DFT results

Calculations on the elementary step RhI₂* → RhI* + I* on the Si-terminated (011) surface of MnP-type RhSi (axes b < a < c) with rev-vdW-DF2 yield a Rh-I bond length in the transition state (breaking bond) of 3.63 Å, a TS imaginary mode frequency with a frozen slab (absolute value) of 29 cm⁻¹, a total net Bader charge of the adsorbed species in the TS geometry of -1.19 e and a ZPE(TS) − ZPE(reactant state) of -0.01 eV.
Calculations on In on Co's site in hcp Co (P63/mmc) with RPBE (remark: this method missed its lab check) yield a relaxation volume of 9.3 Å³, a strain derivative of the formation energy under tensile biaxial strain in the (001) plane of -153 meV/% and a strain coefficient of the formation energy for uniaxial stress along [100], tension positive of -43 meV/%.
Calculations on the Zn-decorated (112̄3)[11̄00] symmetric tilt grain boundary in hcp Ru (substituting for Ru, 1.21 solute atoms per nm²) with LAK + Landauer transport (remark: the same calculation in r2SCAN missed its lab check on pure metals' clean boundaries; may not be converged) yield a solute-induced increase in specific grain boundary resistance of -0.003 fΩ m², an areal resistance of 0.654 fΩ m², an average reflection probability R of 53.3 % and a Landauer conductance divided by cross-sectional area of 0.8162 ×10¹⁵ S/m².
Calculations on Ta₄N₅ (I4/m, No. 87) (r2SCAN structure) with PBEsol + Boltzmann transport with a constant relaxation time (remark: the same calculation in r2SCAN missed its lab check on Hall coefficients for a constant mean free path; so anisotropic that a polycrystal's value can lie far from the mean) yield a low-field Hall coefficient R0 for H ∥ a at T = 295 K of -1.44 ×10⁻¹⁰ m³/C, a 295 K low-field ordinary Hall coefficient (B along c, electrons negative, holes positive) of -7.03 ×10⁻¹⁰ m³/C and an orientationally averaged weak-field ordinary Hall coefficient at 295 K of -3.30 ×10⁻¹⁰ m³/C.
Calculations on a Si atom (bonded to 3 H and N; one of 3 alike) of intact adsorbed trisilylamine on dried non-crystalline SiO₂ with strained, surface-exposed Si and free OH at an areal density of 1.4 nm⁻² (coverage 0.69 per nm²) with r2SCAN ΔSCF on r2SCAN+rVV10 geometries (remark: not checked against measurements; one small patch, and a learned potential made the glass; the surface is metastable, as it has a lower form; at best metastable, as a reacted form is lower) yield a Si 2p3/2 binding energy shift relative to Si bonded to 3 H and N in gas-phase SiH₃(NSi₂H₆) of 0.63 eV, an initial-state part of the Si 2p3/2 shift (relative to Si bonded to 3 H and N in gaseous SiH3(NSi2H6)) of 1.47 eV and a final-state (screening) part of the Si 2p3/2 shift (relative to Si bonded to 3 H and N in gaseous SiH3(NSi2H6)) of -0.84 eV.
With r2SCAN + T-matrix and Boltzmann transport, we obtain for a Wᵢ center in diamond cubic silicon (neutral, 1e20 defects/cm³) (remark: this method missed its lab check) a lattice contribution to the thermal conductivity at 200 K of 61.8 W/mK, a lattice contribution to the thermal conductivity at 400 K of 39.1 W/mK and a lattice contribution to the thermal conductivity at 600 K of 29.8 W/mK.
Calculations on the Σ5 (001) twist grain boundary in bcc Ta with DFT (PBEsol) (remark: the same calculation in r2SCAN missed its lab check) yield a GB energy of 1.314 J/m2.
With r2SCAN+rVV10, we obtain for atomic O adsorbed on hydroxylated bixbyite Y2O3(111), with 3.1 bridging OH per nm² (coverage 0.52 per nm²) (remark: not checked against measurements; a bond of the surface opens) an adsorption energy (negative if bound) of -3.02 eV and an adsorption energy referenced to half a gas-phase O₂ molecule of -0.18 eV.
With r2SCAN+rVV10, we obtain for the band of the bend of OH bonded to two Al (2 modes per cell) at the reacting site after the step O-H* + SiH2Cl2 → O-SiH2Cl* + HCl on hydroxyl-terminated α-Al₂O₃(0001) (15.3 μ-OH/nm²) (1.4 nm² cell) (remark: not checked against measurements; the product may have lower forms; less sure, as it couples to atoms that were held) a surface-normal component of the infrared intensity per cell of 16 km/mol.
With DFT (PBEsol), we obtain for Y-substituted wurtzite Al₀.₇₅Sc₀.₂₅N (8.33% cation-site substitution) ((0001) film at +2% biaxial strain, one quasi-random Al32Sc12Y4N48 cell) (remark: not checked against measurements) a static k value perpendicular to the c-axis at fixed strain of 10.57 and a static dielectric constant along c at fixed strain of 16.17.
Calculations on an O atom (bonded to 1 In and 2 Ga; 3.79 Å from the defect) at an O vacancy (charge +2; the missing O was bonded to 3 Ga; nearest metals Ga at 2.5 Å, Ga at 2.7 Å, Ga at 3.3 Å, Zn at 3.3 Å and Zn at 3.4 Å) in a-InGaZnO (In:Ga:Zn = 1:2:1) with HSE06 on r2SCAN geometries (remark: such values missed their lab check; a learned potential made the glass; includes a lasting rearrangement of the glass; the sign means little, as η is near 1) yield a ¹⁷O quadrupolar coupling constant C_Q of 5.45 MHz.
Calculations on the aqueous cleavage of the Ge-Ge bond of GeH2(GeH3)-GeH3 (a cluster model of germanium) by water (helped by F⁻) (3 further explicit waters, etchant at 1 mol/L, direct path with no adduct) with LC-ωPBE-D3(BJ)/SMD//B3LYP-D4 (remark: this method missed its lab check; ωB97M-V's barriers for Ge and SiGe are far above those from measured etch rates) yield a Gibbs energy of activation at 25 °C taken as the largest increase from the reactants or any preceding minimum of 162.2 kJ mol⁻¹ and a base-10 logarithm of the per-bond Eyring rate in s⁻¹ at 25 °C and an etchant concentration of 1 mol L⁻¹ of -15.6.
Calculations on AlBrCl₃* dissociation to AlCl₃* + Br* on the Al₃Sc(111) surface exposing both Al and Sc with rev-vdW-DF2 (remark: this method puts whole depositions too far uphill) yield a reaction energy at infinite separation of the adsorbed species of -0.69 eV.
With transition-state theory on PBEsol, we obtain for a single O adatom on Pd(111) (remark: the same calculation in r2SCAN+rVV10 missed its lab check on barriers) a surface-diffusion hop rate per path, lowest-barrier direction, 25 °C of 480 s⁻¹, a surface-diffusion hop rate per path, lowest-barrier direction, 100 °C of 56000 s⁻¹, a surface-diffusion hop rate per path, lowest-barrier direction, 250 °C of 1.3e+07 s⁻¹ and a surface-diffusion hop rate per path, lowest-barrier direction, 400 °C of 2.5e+08 s⁻¹.
With ωB97M-V//ωB97X-D3(BJ), we obtain for gaseous InFBr⁺ (cation of: bromofluoroindium) a multiplicity of the most stable spin state of 1.
Calculations on W in solid solution in RuAl (ruthenium aluminide) (Pm3̄m, No. 221) (rich limits set by the pure elements or spontaneous vacancies, ignoring other compounds) with optB86b-vdW on r2SCAN geometries (remark: the same calculation in r2SCAN missed its lab check; this route is in doubt) yield an activation energy for Ru-vacancy-mediated diffusion at equilibrium under Ru-rich conditions, referenced to the most stable site of 5.92 eV, an activation energy for Al-vacancy-mediated diffusion at equilibrium under Ru-rich conditions, referenced to the most stable site of 6.81 eV, an activation energy for Ru-vacancy-mediated diffusion at equilibrium under Al-rich conditions, referenced to the most stable site of 2.35 eV and an activation energy for Al-vacancy-mediated diffusion at equilibrium under Al-rich conditions, referenced to the most stable site of 8.27 eV.
With r2SCAN+rVV10, we obtain for bare Cu(110) following oxygen adsorption, 2.8 × 10¹⁴ cm⁻² O added (0.72 nm² cell) (remark: a rebuilt layer, which a real surface needn't reach) a mean Bader charge per added oxygen atom bonded to 4 Cu of -1.12 e and an average O-Cu distance for added O with 4 bonded Cu neighbors of 1.904 Å.
With LAK on r2SCAN geometries, we obtain for an O atom (bonded to 2 In and 1 Ga; 3.36 Å from the defect) at interstitial H (charge -1; as H on metal; nearest metals In at 1.8 Å, Ga at 1.9 Å, Ga at 2.5 Å, Ga at 2.8 Å and In at 3.8 Å) in amorphous InGaZnO4 (cooled at 3 K/ps) (remark: such values missed their lab check; a learned potential made the glass; usually not the lowest form at this charge; includes a lasting rearrangement of the glass) a ¹⁷O quadrupolar coupling constant C_Q of 5.00 MHz.
Calculations on a pair of neutral H and Pt atoms in vacuum (lowest electronic state found, relative to the separate atoms) with scalar-relativistic PBE0 (remark: not checked against measurements; lacks spin-orbit coupling, which matters here) yield an interaction energy ΔE_int at 1 Å of 4.275 eV, an interaction energy ΔE_int at 1.1 Å of 0.602 eV, an interaction energy ΔE_int at 1.2 Å of -1.531 eV and an interaction energy ΔE_int at 1.3 Å of -2.700 eV.
Calculations on the splitting of the silicon model compound Si(SiH₃)₂(OH)-SiH₃ at the Si-Si bond by HF in water (6 further explicit waters, etchant at 1 mol/L, an alternative to the lowest path found, associative path) with ωB97M-V/C-PCM//B3LYP-D4 (remark: this method missed its lab check) yield a Gibbs energy of activation at 25 °C taken as the largest increase from the reactants or any preceding minimum of 106.1 kJ mol⁻¹.
With RPBE on rescaled rev-vdW-DF2 geometries, we obtain for substitutional C at a top-layer Ni site of the Ni-terminated δ-Ni₂Si(100) surface (axes b < a < c, C relaxes off the site) (remark: the same calculation in rev-vdW-DF2 missed its lab check on pure metals; the clean slab may be magnetic) a reaction energy for replacing one Ni with C, consuming CH₄(g) and forming 2 H₂(g) and ferromagnetic Ni(s) of 3.47 eV.
Calculations on m-ZrO₂ (P21/c) with 12.5 cat.% Si clustered on adjacent cation sites (stress-free, Zr28Si4O64 cell) with r2SCAN+rVV10 (remark: the monoclinic phase is strongly distorted) yield an effective coordination number (ECN) of Si of 5.0, a mean bond length at Si sites of 1.734 Å, an effective coordination number (ECN) of Zr of 6.4, a mean bond length at Zr sites of 2.129 Å, an effective coordination number (ECN) of O of 2.9 and a mean bond length at O sites of 2.045 Å.
Calculations on a pair of neutral Zr and Sb atoms in vacuum (lowest electronic state found, relative to the separate atoms) with scalar-relativistic Hartree-Fock (remark: not checked against measurements) yield an interaction energy ΔE_int at 0.8 Å of 608.9 eV, an interaction energy ΔE_int at 0.9 Å of 380.8 eV, an interaction energy ΔE_int at 1 Å of 249.4 eV, an interaction energy ΔE_int at 1.1 Å of 168.8 eV, an interaction energy ΔE_int at 1.2 Å of 115.7 eV and an interaction energy ΔE_int at 1.3 Å of 79.62 eV.
With r2SCAN+rVV10, we obtain for a surface Hf atom (bonded to 6 O, and to N of the adsorbate; 0.9 Å below the adsorbate-free surface's top heavy atom) beside reacted SiH2(NHtBu)2 (split into C4H12NSi (on Hf and O) and C4H10N (on Hf)) on clean (1̄11) face of HfO₂ in the monoclinic phase (coverage 0.76 per nm²) (remark: other products may be lower) a shortest Hf–O bond length of 2.03 Å, a distance from Hf to its farthest bonded O neighbor of 2.27 Å and a hafnium–nitrogen bond distance to the adsorbate of 2.48 Å.